Computed values

PBEsol run on BiMn2SbO6 (R3), biaxially strained by +1.5% in the (0001) plane finished: total magnetic moment per atom = 0.8 Bohr magnetons per atom
PBE run on RhCo (P-6m2), biaxially strained by +2.4% in the (10-10) plane finished: total magnetic moment per atom = 1.3 Bohr magnetons per atom
PBEsol run on MnFeNi2 (Pmmm), under +3.6% shear between [010] and [001] (remark: not the ground state) finished: total magnetic moment per atom = 1.2 Bohr magnetons per atom
vdW-DF-cx run on SnVS3Se (P3m1), at p = 6 GPa finished: total magnetic moment per atom = 0.1 Bohr magnetons per atom
PBE run on Pb2NiWO6 (I4/m) finished: total magnetic moment per atom = 0.2 Bohr magnetons per atom
PBE run on Li2Cu2MoS4 (I-42m) finished: total magnetic moment per atom = 0.2 Bohr magnetons per atom
PBEsol+U run on CsNaMnF6 (F-43m) finished: total magnetic moment per atom = 0.3 Bohr magnetons per atom
PBEsol run on La2TiFeO6 (P4/mmm) finished: total magnetic moment per atom = 0.1 Bohr magnetons per atom
HSE06 run on cubic SrRuO3 (Pm-3m) finished: total magnetic moment per atom = 0.4 Bohr magnetons per atom; vs lab value: SrRuO3 (orthorhombic): saturation moment per atom 0.28 μB (low temperature)
PBE run on CrMnSe2 (P-3m1), at p = 10 GPa (remark: not the ground state) finished: total magnetic moment per atom = 1.7 Bohr magnetons per atom
r²SCAN run on Fe2Co7Pd (P3m1) finished: total magnetic moment per atom = 1.8 Bohr magnetons per atom
PBEsol run on Mo2MnFe (P4/mmm) finished: total magnetic moment per atom = 0.5 Bohr magnetons per atom
WC run on Fe2PtPd (P4/mmm) finished: total magnetic moment per atom = 1.7 Bohr magnetons per atom
PBE run on RuNbO4 (Cmmm), under +0.75% shear between [100] and [010] finished: total magnetic moment per atom = 0.2 Bohr magnetons per atom
PBEsol run on CoNiSn (P3m1) finished: total magnetic moment per atom = 0.2 Bohr magnetons per atom
vdW-DF-cx run on Fe9Ga2Al (I4/mmm) finished: total magnetic moment per atom = 1.6 Bohr magnetons per atom
PBEsol run on NiFe2S4 (Fd-3m) finished: total magnetic moment per atom = 0.3 Bohr magnetons per atom
optB88-vdW run on Sc2CoRuO6 (C2/m) finished: total magnetic moment per atom = 0.3 Bohr magnetons per atom
revPBE run on NiWO4 (P2/c) finished: total magnetic moment per atom = 0.3 Bohr magnetons per atom
r2SCAN+D3(BJ) run on MgP2TiSe6 (C2) (remark: not the ground state) finished: total magnetic moment per atom = 0.2 Bohr magnetons per atom
PBEsol run on CdMnTe2 (Cm), -1.5% uniaxial strain along [100] finished: total magnetic moment per atom = 0.0 Bohr magnetons per atom
PBEsol run on Cr2As (P4/nmm), biaxially strained by +1% in the (001) plane (remark: doubtful) finished: total magnetic moment per atom = 0.0 Bohr magnetons per atom
BLYP run on NiO (R-3m), biaxially strained by +1% in the (0001) plane finished: total magnetic moment per atom = 0.0 Bohr magnetons per atom
PBEsol run on CrSi2 (Fm-3m) finished: total magnetic moment per atom = 0.8 Bohr magnetons per atom